Q: What does r2SCAN molecular dynamics give for one impact of a neutral 25 eV Cl atom on bare silicon (100) with p(2×2) dimer buckling (θi = 0° from the normal, aim point 0.1 Å off the topmost Si, impact parameter b = 0.10 Å (top Si) and 1.82 Å (Si, 1.4 Å deep), T_slab = 0 K, at peak projectile force F_max) (remark: one trajectory, not a mean)?
A: The force felt by the impacting particle is 67.1 eV/Å, the distance r from the incident particle to the nearest Si atom is 1.39 Å, the projectile depth d below the host's uppermost atom (d < 0 above it) is -1.26 Å and the projectile kinetic energy is 8.41 eV.

Q: What does r2SCAN molecular dynamics give for one impact of a neutral 14.3 eV Xe atom on pristine Pt(111) (projectile launched 45° from the normal, aimed to miss one top-layer platinum atom by 1.30 Å and another by 0.93 Å, 0 K substrate, taken when the projectile feels the strongest force) (remark: one trajectory, not a mean)?
A: The force felt by the impacting particle is 20.1 eV/Å, the distance r from the incident particle to the nearest Pt atom is 2.03 Å, the projectile depth d below the host's uppermost atom (d < 0 above it) is -1.67 Å and the projectile kinetic energy is 7.62 eV.